DFT results

compound & space group & method & result \\
\hline
C11H9ClN2 & P-1 & r2SCAN+rVV10 & hole mass (at 18° from b) 2.6 m_e; hole mass (at 17° from a) 3.2 m_e \\
Er$_2$Te$_5$O$_{13}$ & No. 2 & r2SCAN+rVV10 & hole mass (at 9° from [101]) 1.2 m_e; hole mass (at 9° from the normal to the ac plane) 4.0 m_e; hole mass (at 22° from [10−1]) 5.6 m_e \\
SrI2·2H2O & C2/c & r²SCAN & hole mass (along c) 0.39 m_e; hole mass (along b) 2.4 m_e; hole mass (normal to the bc plane) 16 m_e \\
CaMo$_2$O$_7$ & No. 4 & r²SCAN & hole mass (along b) 44 m_e \\
monoclinic Cl6 Rb3 Sm1 & P2₁/c & r2SCAN+rVV10 & hole mass (at 5° from the normal to the ab plane) 6.1 m_e; hole mass (along b) 19 m_e; hole mass (at 5° from a) 26 m_e \\
K$_2$SeCl$_8$ & No. 12 & r2SCAN+rVV10 & hole mass (at 19° from the normal to the bc plane) 2.2 m_e; hole mass (along b) 2.4 m_e; hole mass (at 19° from c) 10 m_e \\
KBa2PaO5 & Immm & r²SCAN & hole mass (along c) 1.1 m_e; hole mass (along b) 2.1 m_e; hole mass (along a) 3.4 m_e \\
KTlOs2O8 & C2/m & r²SCAN & hole mass (along b) 8.0 m_e \\
niobium oxide trifluoride & No. 71 & r2SCAN+rVV10 & hole mass (along a) 5.9 m_e; hole mass (along c) 11 m_e; hole mass (along b) 37 m_e \\
Ca4GeBr4 & C2/m & r2SCAN+rVV10 & hole mass (along b) 0.26 m_e; hole mass (at 7° from the normal to the bc plane) 8.2 m_e; hole mass (at 7° from c) 12 m_e \\
C$_6$H$_6$Br$_2$O$_3$ & No. 15 & r2SCAN+rVV10 & hole mass (along b) 1.1 m_e; hole mass (along c) 12 m_e \\
Na$_2$Ag$_2$TiS$_4$ & No. 121 & r2SCAN+rVV10 & hole mass (in the ab plane) 0.58 m_e \\